* Zr7Pd3 (110) surface (P4/mmm): r2SCAN work function 3.8 eV
* ZnMnF6 (R-3): HSE06 computed least direct gap 4.86 eV, density 3.89 g/cm³, energy above competing phases -80 meV/atom
* lautite (CuAsS): r2SCAN surface energy of the lowest termination of the easiest face 0.41 J/m², work function of the lowest termination of the easiest face 4.90 eV
* calcite-type TiBO3 (R-3c), (10-14) surface: r2SCAN surface energy 1.0 J/m²
* TiNi6Zn (Cmmm): r2SCAN net magnetic moment 0.2 μB per atom
* pyrochlore Ho2Hf2O7: HSE06 (remark: 4f levels left out) computed least direct gap 4.56 eV, computed band gap with spin-orbit coupling 4.47 eV
* MgGa2GeN4 (I-42m): r2SCAN elongation of the equilibrium shape 1.004, flatness of the equilibrium shape 1, share of the equilibrium shape on its main form of face 63 %, mean surface energy of the equilibrium shape 2.02 J/m², formation energy of a 5 nm particle -0.478 eV per atom, sphericity of the equilibrium shape 0.91
* TiMoGaC (P-3m1): r2SCAN bulk modulus 178 GPa